## Mg$_{2}$Zn$_{3}$S$_{4}$Se in No. 8, neutral zinc vacancy defect (VZn) (next to 4 S), 30-site supercell
DFT-PBEsol results
remark: doubtful: the moment doesn't fit the electron count, so bands are partly filled on this k-mesh
total magnetic moment per cell: 0.674 μ_B
max. atomic spin moment m$_{s}$: 0.126 μ_B

## Mg$_{6}$LaSc in No. 123, niobium at the scandium position (NbSc), substitution level 1/4
r2SCAN+rVV10+SOC results
density of states within about 0.4 eV of the Fermi energy: 0.533 states/eV per atom